Calculated properties

formula	symmetry	theory	result
NpP₂ClO₈	C2/m, monoclinic	HSE06	calculated minimum vertical gap between the valence and conduction bands 2.00 eV
La₂AgInSe₅	Pnma, orthorhombic	r²SCAN + SOC	VB spin splitting 0.00 meV; linear spin-splitting coefficient for holes 0.00 eV Å; spin splitting Δ_CB 0.00 meV; k-linear conduction-band spin-splitting coefficient 0.00 eV Å
Bi₂ReO₆	Aea2, orthorhombic	r2SCAN	electron occupation of the 2p subshell per oxygen atom 4.9; centroid of the occupied O 2p PDOS (E_F = 0) -4.70 eV
Sc₂MgZn₈	Immm, orthorhombic	r2SCAN	avg. Bader charge (Sc) 1.47 e; avg. Bader charge (Mg) 1.57 e; avg. Bader charge (Zn) -0.56 e